When the (10-11) SnMo6Se8 surface (R-3, no. 148) (top layer Sn, then Se) is calculated with r2SCAN, the work function is 4.20 eV.
We ran r2SCAN on the point defect Va_Mg^{0} in 6H-perovskite Ba3MgIr2O9 (magnesium chemical potential at its upper limit) (remark: Another defect let the crystal relax to a form that is 5 meV per atom lower, so the crystal may be unstable, though in a metal so small a gain may come from the sampling of k-points) and found that its unrelaxed E_form is 7.22 eV and its change in net magnetic moment is 0.0 μB.
When the (201) surface of zincospiroffite (Zn2Te3O8) (top layer Te, then O, O, 2 O and Zn, from the bulk band edges) is calculated with r2SCAN, the electron affinity is 2.47 eV.
When a statistically disordered mixed crystal of Sr0.969Cr0.031O (Fm-3m, no. 225) is calculated with r2SCAN, the mean absolute spin magnetic moment within Cr atomic spheres is 3.18 μB.
We ran r²SCAN+rVV10 on the (001) KSb2Se4 surface (P-1, no. 2) (top layer Sb, then Se) and found that its surface energy γ is 0.28 J m⁻².
We ran r²SCAN+rVV10 with HSE06 band edges on the point defect N_Te in BiSiTe3 (P-31m, no. 162) (growth conditions most conducive to defect formation) and found that its formation energy (EF = Eg/2) is 3.13 eV.
We ran PBE0 on the Mg_Zr–C_O pair in monoclinic zirconia and found that its E_bind (C_O^{2+} + Mg_Zr^{2-} → (C_O–Mg_Zr)^{0}, > 0 is attractive) is 1.77 eV, its E_bind (C_O^{0} + Mg_Zr^{2-} → (C_O–Mg_Zr)^{2-}, > 0 is attractive) is 0.39 eV and its E_bind (C_O^{2-} + Mg_Zr^{2-} → (C_O–Mg_Zr)^{4-}, > 0 is attractive) is -1.27 eV.
We ran r2SCAN on the (10-11) SrNi2Rh3 surface (P6/mmm, no. 191) (top layer a half layer of Ni, then Rh and, on the other side, top layer a half layer of Ni, then SrRh2) and found that its mean specific surface energy is 1.83 J m⁻² and its average tensile surface stress (τ11 + τ22)/2 is 1.3 N/m.
We ran r²SCAN+rVV10 on the (001) La6SiSe3S2 surface (C2/m, no. 12) (top layer a half layer of Se, then La, S, La, Se and La) and found that its mean tensile surface stress (τ11 + τ22)/2 is 0.3 N/m.
We ran HSE06 on the (100) BaRh2Ge4S6 surface (Pbca, no. 61) (top layer S, then Ge, from the bulk band edges) and found that its valence band maximum below the vacuum level is 5.57 eV.
We ran r2SCAN on the (0001) surface of NiPdSi (P-62m) (ending in Pd3Si over Ni3Si2) and found that its work function is 4.74 eV.
When the (10-10) Sr3Ga3Ge2NbO14 surface (P321, no. 150) (top layer O, then Sr) is calculated with r2SCAN, the theoretical band gap at the surface is 3.03 eV.